| Crystal | System | Method | Remark | ⟨M–NH⟩ bond length for surface NH shared by 3 metal centers [angstrom] | Average Bader charge of surface NH bonded to 3 cations [e] | Average bond length of 3-fold coordinated surface O [angstrom] | avg. Bader charge of surface O (CN = 3) [e] | Average bond length of 4-fold coordinated surface O [angstrom] | avg. Bader charge of surface O (CN = 4) [e] |
|---|---|---|---|---|---|---|---|---|---|
| substrate-free cubic CeO₂ film (Fm-3m fluorite phase, (111) orientation, 5 cation layers) | each face with 3 O exchanged for NH per 51 Å² | r2SCAN+rVV10 | not checked against measurements | 2.44 | -1.06 | 2.32 | -1.21 | 2.35 | -1.19 |